Simulation summary

Crystal & Symmetry & Functional & Result \\
\hline
Al1 Y4 Zn1 & P4/mmm & DFT-r2SCAN & mean Bader charge (Y) 0.94 e; mean Bader charge (Zn) -1.69 e; mean Bader charge (Al) -1.81 e \\
B2 Ni5 Zn1 & Immm & DFT-r2SCAN & mean Bader charge (Ni) 0.02 e; mean Bader charge (Zn) 0.30 e; mean Bader charge (B) -0.19 e \\
LiBaNpF8 & P1 & r²SCAN+U & mean Bader charge (Li) 0.92 e; mean Bader charge (Ba) 1.78 e; mean Bader charge (Np) 3.10 e; mean Bader charge (F) -0.72 e \\
Ge1 I2 & R-3m & r²SCAN+rVV10 & mean Bader charge (Ge) 0.75 e; mean Bader charge (I) -0.37 e \\
Bi1 Cd1 Np1 O6 & P-31c & DFT-r2SCAN & mean Bader charge (Bi) 2.10 e; mean Bader charge (Cd) 1.37 e; mean Bader charge (Np) 2.90 e; mean Bader charge (O) -1.06 e \\
In9 La11 Pt4 & Cmmm & DFT-r2SCAN & mean Bader charge (La) 1.32 e; mean Bader charge (Pt) -1.64 e; mean Bader charge (In) -0.88 e \\
Ca5 Si4 & C2/m & DFT-r2SCAN & mean Bader charge (Ca) 1.32 e; mean Bader charge (Si) -1.64 e \\
Ir1 Si1 Tb1 & Pnma & DFT-r2SCAN & mean Bader charge (Tb) 1.57 e; mean Bader charge (Ir) -1.69 e; mean Bader charge (Si) 0.12 e \\
Mg3 Sc2 Zn2 & Cmmm & DFT-r2SCAN & mean Bader charge (Sc) 1.31 e; mean Bader charge (Mg) 0.15 e; mean Bader charge (Zn) -1.54 e \\
Y4Ni3Pt & Pmm2 & DFT-r2SCAN & mean Bader charge (Y) 1.56 e; mean Bader charge (Ni) -1.42 e; mean Bader charge (Pt) -1.99 e \\
O12 Ti1 Tl2 W3 & R-3m & DFT-r2SCAN & mean Bader charge (Tl) 0.88 e; mean Bader charge (Ti) 2.40 e; mean Bader charge (W) 3.19 e; mean Bader charge (O) -1.14 e \\
Al1 Ga10 Hf4 Zn1 & P4mm & DFT-r2SCAN & mean Bader charge (Hf) 1.23 e; mean Bader charge (Zn) -0.32 e; mean Bader charge (Ga) -0.48 e; mean Bader charge (Al) 0.22 e \\
Cd1 Se6 Tl2 U2 & C2/m & r²SCAN+rVV10 & mean Bader charge (Tl) 0.59 e; mean Bader charge (Cd) 0.90 e; mean Bader charge (U) 1.94 e; mean Bader charge (Se) -0.99 e \\
Ni1 Sr3 & Pnma & DFT-r2SCAN & mean Bader charge (Sr) 0.83 e; mean Bader charge (Ni) -2.48 e \\
Mg1 O4 P1 Rb1 & Pnma & DFT-r2SCAN & mean Bader charge (Rb) 0.89 e; mean Bader charge (Mg) 1.77 e; mean Bader charge (P) 3.90 e; mean Bader charge (O) -1.64 e \\
C1 Ce2 Sc2 Si2 & I4/mmm & DFT-r2SCAN & mean Bader charge (Ce) 1.47 e; mean Bader charge (Sc) 1.61 e; mean Bader charge (Si) -2.03 e; mean Bader charge (C) -2.10 e \\